| Formula | Space group | System | Method | Theoretical band gap Eg [eV] | observed |
|---|---|---|---|---|---|
| TlIrRuHf | F-43m | fixed HfRuIrAl cell | HSE03 | 0.00 | - |
| ordered SnSe0.75Te0.25 | R-3m | - | DFT (PBEsol) | 0.00 | - |
| SrLa2SnO6 | R-3 | - | hybrid DFT (HSE06) | 5.35 | - |
| Ga3AgAs2Se2 | P-4m2 | - | optB88-vdW | 0.00 | - |
| CsCl-type FeCo | - | under biaxial strain of -2.4% in the (110) plane | HISS | 0.00 | unstrained FeCo (phase not stated): band gap = 0 eV (metallic, no gap) |
| AlAgAu2 | R-3m | - | hybrid DFT (HSE06) | 0.00 | - |
| Ga2Cu4Y | I4/mmm | fixed YCu4Al2 cell | HSE03 | 0.00 | - |
| Zn5CdO6 | C222 | fixed MgZn5O6 cell | BEEF-vdW | 0.67 | - |